{"compound": "surface reaction Ru(C2H5)(ads) + O(ads) → Ru(CH3CH)(ads) + OH(ads) on Ru(10-15)", "method": "harmonic transition-state theory on r2SCAN+rVV10//rev-vdW-DF2", "remark": "the same calculation in rev-vdW-DF2 missed its lab check on barriers", "log10 of the forward rate constant in s⁻¹ (200 °C, per site at unit coverages)": 0.5, "log10 of the forward rate constant in s⁻¹ (300 °C, per site at unit coverages)": 2.6, "log10 of the forward rate constant in s⁻¹ (400 °C, per site at unit coverages)": 4.1, "log10 of the backward rate constant in s⁻¹ (300 °C, per site at unit coverages)": 3.7}
{"compound": "CH2OH(ads) → HCHO(ads) + H(ads) on the Mo(110) surface", "method": "harmonic transition-state theory on optB88-vdW//rev-vdW-DF2", "remark": "the same calculation in rev-vdW-DF2 missed its lab check on barriers", "log10 of the forward rate constant in s⁻¹ (200 °C)": 7.1, "log10 of the forward rate constant in s⁻¹ (300 °C)": 8.2, "log10 of the forward rate constant in s⁻¹ (400 °C)": 8.9, "log10 of the backward rate constant in s⁻¹ (300 °C, per site at unit coverages)": -3.2}